compound; symmetry; case; method; density of states N(E) averaged over approximately EF ± 0.4 eV [states/eV per atom]
CaHf3N4; P63/mmc; Zr substituting for Hf (site 1 of 2), 16.7% Zr; HSE; 0.192